## a Si vacancy near the interface of SiO2 on Si(001) (model 3), 0.6 Å into the Si from interface 2, at a site bonded to 2 O + 2 Si
HSE06 results
remark: one site in one model
net spin moment (charge state -1): 1 μB
shortest distance across the vacancy, O-Si (charge state -1): 1.64 Å
largest Hirshfeld spin of one atom, on Si (charge state -1): 0.56 μB

## Mn at the coincidence-site interface formed by joining Cu(111) to W(110), one impurity atom per 1.11 nm², near-coincidence match of 10:8 surface cells, in-plane rotation 5.3°, misfit accommodated by straining the tungsten -0.3% and -2.3%
r²SCAN results
remark: this method missed its lab check; an idealized interface, with no sites tried inside the W; the conductor would break within itself first
Rice-Wang change in the work of separation per solute atom (negative if embrittling) (solute on the W fracture surface): 0.05 eV
change in the work of separation per area (solute on the W fracture surface): 0.01 J/m²

## interstitial Cu at the Σ19 (331)[1-10] symmetric tilt grain boundary in diamond-cubic Si, charge state 0, single solute atom in a 0.97 nm² boundary cell
PBEsol results
remark: not checked against measurements
segregation energy from an interstitial site in bulk Si (negative if bound) (most stable site): -0.23 eV

## Ni2Al3 (space group P-3m1), stoichiometric crystal
RPBE + transition-state theory with r2SCAN vibrations results
remark: the same calculation in r2SCAN missed its lab check on diffusion in compounds; leaves out a mechanism that could be faster; a lower path may exist
Arrhenius activation energy at 300 °C of the net-transport (not tracer) diffusivity of Al (along c): 3.45 eV
log10 of the net-transport (not tracer) diffusivity of Al in cm²/s at 100 °C (along c): -46.9
log10 of the net-transport (not tracer) diffusivity of Al in cm²/s at 300 °C (along c): -30.7
log10 of the net-transport (not tracer) diffusivity of Al in cm²/s at 400 °C (along c): -26.1

## single aluminum adatom on the aluminum/ruthenium-terminated (112) face of Os2Al3-structured Ru2Al3, lowest-energy termination, no surface reconstruction
RPBE + transition-state theory with r2SCAN vibrations results
remark: the same calculation in r2SCAN missed its lab check on pure metals' adatoms; this ideal face wouldn't be stable in equilibrium; uses lower magnetic states in which it wasn't relaxed
log10 of the defect's own diffusion coefficient in cm²/s at 300 °C (along [-110]): -8.4

## amorphous gallium zinc oxide with an atomic Ga:Zn ratio of 1:5, O atom (neighbours Zn at 1.92 Å (which has 3 O), Zn at 1.97 Å (4 O), Zn at 2.13 Å (4 O), Zn at 2.18 Å (5 O); 2.4 Å from the defect) at an O vacancy (charge +1; the missing O was bonded to 1 Ga and 2 Zn; nearest metals Ga at 1.8 Å, Zn at 1.8 Å, Zn at 1.8 Å, Zn at 3.1 Å and Zn at 3.4 Å)
LAK on r2SCAN geometries results
remark: not checked against measurements; a learned potential made the glass; this form is never the stable one in HSE06
isotropic ¹⁷O hyperfine coupling: -49.2 MHz
principal ¹⁷O hyperfine value (smallest in size): -38.8 MHz
principal ¹⁷O hyperfine value (middle in size): -39.3 MHz
principal ¹⁷O hyperfine value (largest in size): -69.4 MHz

## methylated amorphous SiO2 (a model of SiOCH), with 2.8 Si-CH3 and 1.4 OH per nm², reaction O-[C3H9Si]* + MoO2Cl2 → O-MoOCl2(O[C3H9Si])* at a full inhibitor layer of (dimethylamino)trimethylsilane (bound by SiMe3(NMe2) + H* → SiC3H9* + C2H7N; 0.7 per nm²), 1.45 nm² cell, gas at 10 Pa
transition-state theory on rev-vdW-DF2//r2SCAN+rVV10 results
remark: not checked against measurements; one patch of a glass that a learned potential made; the slab may have a lower form; with estimated vibrations
log10 of the rate constant of the reaction from the adsorbed state in s⁻¹ (400 °C): -0.3

## 4H-SiC (P63mc) with P on 2.78% of the C sites (1.3×10²¹ cm⁻³), periodic array of neutral dopants, site beside 4 Si (hexagonal), at the undoped r2SCAN lattice, site symmetry 3m, no spin-orbit coupling
TASK on r2SCAN geometries results
remark: the same calculation in HSE06 missed its lab check; another form is close in energy, and other methods may prefer it
optical effective mass (undoped host with as many electrons in rigid bands): 0.428 m_e
unscreened plasma energy (undoped host with as many electrons in rigid bands): 2.08 eV

## N_O defect in a-In-Ga-Zn-O with a cation ratio of In:Ga:Zn = 2:1:2, O site, first coordination shell in the undefected structure: 2 Ga (1.78, 1.91 Å) + 1 In (2.15 Å)
HSE06 results
remark: a learned potential made the glass; not checked against measurements, and a related check on crystals missed; a single hole may be bound too weakly; one site in one model
effective correlation energy U: 0.09 eV

## F-terminated monoclinic HfO2(001) (7.6 bridging F/nm²), surface O atom (bonded to H and 2 Hf; 0.1 Å below the adsorbate-free surface's top heavy atom) beside reacted HF (split into F (on Hf) and H (on O)), adsorbate coverage of 0.95 per nm²
HSE06 ΔSCF on r2SCAN+rVV10 geometries results
remark: its lab check passed, but had no case like this; one of several forms of this termination; the surface is metastable, as it has a lower form; other products may be lower
core-level O 1s binding energy (from the vacuum level of the adsorbate-free surface, calibrated to one measured line): 538.16 eV
core-level O 1s binding-energy shift (relative to the substrate's own line): 1.68 eV

## amorphous InGaZnO4 (cooled at 3 K/ps), O atom (of a hydroxyl; neighbours Zn at 1.97 Å (which has 4 O), In at 2.12 Å (6 O); H at 0.971 Å; 0.97 Å from the defect) at interstitial H (charge +1; as a hydroxyl; nearest metals Zn at 2.4 Å, In at 2.7 Å, Zn at 2.9 Å, Ga at 3.0 Å and Zn at 3.0 Å), 1 eV broadening, energy scale calibrated to ZnO's measured peak
LAK with a full core hole on r2SCAN geometries results
remark: such values missed their lab check; a learned potential made the glass; includes a lasting rearrangement of the glass
onset of the O K-edge absorption (where the cross-section reaches 0.25 Mb): 533.43 eV
centroid of the O K-edge absorption (over 528 to 548 eV): 539.32 eV
peak energy of the O K-edge absorption (1st of 3 peaks): 535.7 eV
peak energy of the O K-edge absorption (2nd of 3 peaks): 539.1 eV
peak energy of the O K-edge absorption (3rd of 3 peaks): 546.8 eV

## In-doped tetragonal (P42/nmc) ZrO2 with In on 6.25% of cation sites and compensating vacancies on 1.56% of O sites, epitaxially strained to the (111) plane of the polar phase at -2% biaxial strain, in its own lowest-energy orientation, single Zr30In2O63 SQS
r2SCAN+rVV10 results
remark: this method missed its lab check; linear only in small fields
mean static permittivity (at fixed strain): 42.2
static permittivity normal to the film (at fixed strain, with its fourfold axis at about 55° to the film's normal): 55.4
lowest principal static permittivity (at fixed strain): 19.1
middle principal static permittivity (at fixed strain): 37.5
highest principal static permittivity (at fixed strain): 70.0